Calculated properties

formula & space group & case & method & remark & result \\
\hline
Ti(N(CH3)2)4 adsorbed on Si-terminated C54-TiSi2(111) precovered with 8.8 Cl per nm² & - & slab cell with a surface area of 1.82 nm² & rev-vdW-DF2 & this method missed its lab check on clean surfaces; the surface itself rearranges; an adsorbed state may be short-lived; only a state on top of the layer, and a chemisorbed one may have been missed; may include a further rebuilding of the surface & E$_{ads}$ (negative if bound) -0.76 eV \\
zinc-blende GaP & F-43m & Hf on Ga's site, charge +1, no free-carrier scattering & HSE06 (partly with r2SCAN force constants) + T-matrix and Boltzmann transport & the same calculation in r2SCAN missed its lab check on dopants that give free carriers; the defect's scattering is probably a little low; from a small supercell, whose images affect the defect strongly & concentration of defects at which the phonon thermal conductivity at 300 K falls by 10% 6.6e+17 cm⁻³; concentration of defects at which the phonon thermal conductivity at 300 K falls by 50% 1.7e+19 cm⁻³ \\
MoF* → Mo* + F* on Si-terminated Mo$_5$Si$_3$(110) & - & - & harmonic transition-state theory on r2SCAN+rVV10//rev-vdW-DF2 & the same calculation in rev-vdW-DF2 missed its lab check on barriers & log10(k$_1$/s⁻¹), forward step, T = 200 °C -3.2; log10(k$_1$/s⁻¹), forward step, T = 300 °C -0.4; log10(k$_1$/s⁻¹), forward step, T = 400 °C 1.5; log10 of the reverse reaction rate per site in s⁻¹ at unit coverages and 300 °C 7.2 \\
non-crystalline In–Ga–Zn oxide with [In]:[Ga]:[Zn] = 4:2:3 & - & Zn atom (bonded to 4 O; 3.08 Å from the defect) at an O vacancy holding one H (charge -1; as H on metal; the missing O was bonded to 1 In, 1 Ga and 1 Zn; nearest metals Ga at 1.4 Å, In at 1.8 Å, Zn at 2.2 Å, In at 3.2 Å and Zn at 3.3 Å) & HSE06 on r2SCAN geometries & such values missed their lab check; a learned potential made the glass; it may ionize in a larger cell; metals trap two of the electrons, and in HSE06 such forms are almost never as stable as charge +1; the sign means little, as η is near 1 & ⁶⁷Zn quadrupolar coupling constant C_Q 29.4 MHz \\
bare m-HfO$_2$(001) surface & - & surface Hf atom (bonded to 5 O, and to O of the adsorbate; 0.8 Å below the adsorbate-free surface's top heavy atom) beside reacted O3 (split into O2 (on Hf) and O (on Hf and O)), θ = 0.95 nm⁻² & HSE06 ΔSCF on r2SCAN+rVV10 geometries & its lab check passed, but had no case like this; the surface is metastable, as it has a lower form; other products may be lower; less sure for a transition metal in a compound & E$_B$(Hf 4f7/2) − E$_B$(substrate Hf 4f7/2) -0.03 eV \\
dried amorphous SiO2, with strained, exposed Si and 1.4 free OH per nm² & - & C atom (bonded to H, N and C) of intact adsorbed pyrrole, coverage 0.69 per nm² & PBEsol ΔSCF on r2SCAN+rVV10 geometries & not checked against measurements; one small patch, and a learned potential made the glass; the surface is metastable, as it has a lower form; less sure, as electrons probably drifted into a level that the hole pulls down & core-level C 1s binding-energy shift (relative to C bonded to H, N and C in gaseous pyrrole) 1.77 eV \\
amorphous InGaZnO4 (cooled at 3 K/ps) & - & O atom (bonded to 4 In and 1 Zn; 2.74 Å from the defect) at an O vacancy holding one H (charge -1; as H on metal; the missing O was bonded to 2 In and 1 Ga; nearest metals Ga at 1.5 Å, In at 1.8 Å, In at 2.3 Å, Zn at 3.1 Å and Zn at 3.2 Å) & LAK on r2SCAN geometries & such values missed their lab check; a learned potential made the glass; it may ionize in a larger cell; metals trap two of the electrons, and in HSE06 such forms are almost never as stable as charge +1 & ¹⁷O QCC (C_Q) 2.51 MHz \\
CCCHO* + O* -> CCCO* + OH* on Rh (211) & - & - & RPBE//rev-vdW-DF2 & not checked against measurements & energy change of the surface reaction, each species adsorbed on its own -0.81 eV \\
adlayer of Cp on Si-terminated MnP-type RhSi(011) (axes b < a < c) & - & slab cell with a surface area of 1.58 nm² & r2SCAN+rVV10//rev-vdW-DF2 & not checked against measurements & average formation energy per adsorbate with respect to CH$_4$ and H$_2$ gases, 0.6 adsorbates/nm² 5.64 eV; average formation energy per adsorbate with respect to CH$_4$ and H$_2$ gases, 1.3 adsorbates/nm² 5.74 eV; average formation energy per adsorbate with respect to CH$_4$ and H$_2$ gases, 1.9 adsorbates/nm² 5.79 eV; average formation energy per adsorbate with respect to CH$_4$ and H$_2$ gases, 2.5 adsorbates/nm² 5.79 eV; average formation energy per adsorbate with respect to CH$_4$ and H$_2$ gases, 3.2 adsorbates/nm² 5.88 eV; average formation energy per adsorbate with respect to CH$_4$ and H$_2$ gases, 3.8 adsorbates/nm² 5.98 eV \\
amorphous In-Zn oxide (In:Zn = 5:1) & - & In atom (bonded to 5 O; 2.72 Å from the defect) at interstitial H (charge +1; as a hydroxyl; nearest metals In at 2.5 Å, In at 2.6 Å, In at 2.7 Å, In at 2.9 Å and In at 3.0 Å) & LAK on r2SCAN geometries & such values missed their lab check, which had only other elements; a learned potential made the glass & nuclear quadrupole interaction constant C_Q(¹¹⁵In) 234 MHz \\
bare Ge(100), with buckled dimers (p(2×2)) & - & etch step (*Ge)2(*GeCl)GeCl → (*Ge)2GeCl2 + *Ge (Cl moving from its neighbour; once the site has reacted with 1 Cl2), 1.28 nm² cell & r2SCAN+rVV10 & this method missed its lab check on barriers; other bonds change too; the product isn't quite the equation's & activation energy of the reverse reaction 1.17 eV \\
the gas-phase reaction Ir(allyl)(C2H4)2 + NH3 → Ir(NH2)(C2H4)2 + propene & - & - & CCSD(T)//PBE0-D3(BJ) & not checked against measurements; the barrier from the reactants' complex may be much higher & enthalpy of activation, ΔH‡, at T = 298 K for a single step, with separated reactants as the zero of enthalpy 116.1 kJ mol⁻¹ \\
BaMg$_2$Si$_2$ & I4/mmm, tetragonal & cell and coordinates from the r²SCAN meta-GGA & LAK & - & areal ballistic conductance for transport normal to the (001) plane 0.0745 ×10¹⁵ S/m²; areal ballistic conductance for transport normal to the (100) plane 0.0917 ×10¹⁵ S/m²; areal ballistic conductance for transport normal to the (110) plane 0.0929 ×10¹⁵ S/m²; areal ballistic conductance for transport normal to the (101) plane 0.0922 ×10¹⁵ S/m²; areal ballistic conductance for transport normal to the (111) plane 0.0925 ×10¹⁵ S/m² \\
freestanding (011)-oriented monoclinic ZrO$_2$ (P21/c) thin film with a thickness of 8 cation layers & - & 1 O_ads (peroxide)/38 Å² on each face & r2SCAN+rVV10 & not checked against measurements & avg. cation Bader charge, cation layer no. 1 from surface, avg. of both faces 2.61 e; avg. cation Bader charge, cation layer no. 2 from surface, avg. of both faces 2.66 e; avg. cation Bader charge, cation layer no. 3 from surface, avg. of both faces 2.68 e; avg. cation Bader charge, cation layer no. 4 from surface, avg. of both faces 2.67 e \\
gas-phase reaction TiI4 + H2 → TiHI3 + HI & - & - & PBE0-D3(BJ) & not checked against measurements & molar enthalpy of reaction, Δ_rH_m, at 298 K 165.5 kJ mol⁻¹; ΔrS(298 K, 1 bar) 51 J/(mol K) \\
Cu$_2$GeLi & Fm$\bar{3}$m, cubic & cell and coordinates from the r²SCAN meta-GGA & r2SCAN + SOC + Boltzmann transport with a constant mean free path & the same calculation in r2SCAN missed its lab check & single-band carrier concentration at 295 K from the absolute value of the mean R$_H$ 3.92 ×10²² cm⁻³; Hall mobility at 295 K divided by the mean free path in nm 1.70 cm²/(V s) \\